DFT results

We ran hybrid DFT (HSE06) on the (010) surface of InGa4AsSb4 (space group Cm) (6.5 Å film) and found that its calculated VBM–CBM gap is 0.6 eV.
When a (10-11) thin film of platinum boride (Pt2B) (thickness of about 10 Å, with substitution of the outermost Pt by Au) is calculated with hybrid DFT (HSE06), the calculated VBM–CBM gap is 0.0 eV.
When the (010) surface of Pb4SnS3Se2 (space group Cm) (thickness t = 8.4 Å) is calculated with hybrid DFT (HSE06), the calculated VBM–CBM gap is 1.7 eV.
We ran HISS on the (101) surface of CrIr intermetallic (space group P4/mmm) (thickness t = 8.6 Å) and found that its calculated VBM–CBM gap is 0.0 eV.
We ran DFT (PBEsol) on the (100) surface of palladium telluride (Pd3Te2) (space group Cmcm) (thickness t = 7.8 Å) and found that its calculated VBM–CBM gap is 0.0 eV.
We ran DFT (r2SCAN) on the (010) surface of barium tin sulfide (Ba5SnS6) (space group C2/m) (thickness t = 19.9 Å) and found that its calculated VBM–CBM gap is 2.1 eV.
We ran MS-PBEl on the (100) surface of YPt2Cu intermetallic (space group I4/mmm) (thickness t = 10.2 Å) and found that its calculated VBM–CBM gap is 0.0 eV.
We ran HSEsol on SrMg2AuGa intermetallic (space group I4mm) and found that its calculated VBM–CBM gap is 0.0 eV.